First-principles data

| Compound | Symmetry | System | Method | Result |
|---|---|---|---|---|
| MnFe2Ni3 | P4/mmm | (101) surface, 9.5 Å film | SCAN+rVV10 | work function 4.40 eV |
| SrIrSi | P4/nmm | neutral H interstitial, 24-atom cell | HISS | density of states within about 0.4 eV of the Fermi level 0.351 states/eV per atom |